Simulation summary

Within rev-vdW-DF2, solid Dy(C17H29)2(BH4) (C17H29 has SMILES CC(C)(C)c1cc(C(C)(C)C)[c-](C(C)(C)C)c1) (molecular crystal, space group C2/c, 2 formula units per primitive cell) is found to have an average Dy-C bond distance of 2.680 Å, an average Dy-B bond distance of 2.656 Å, a closest intermolecular H···H contact of 2.02 Å, a shortest B···H contact between neighbouring molecules of 2.81 Å and a shortest C···H contact between neighbouring molecules of 2.98 Å.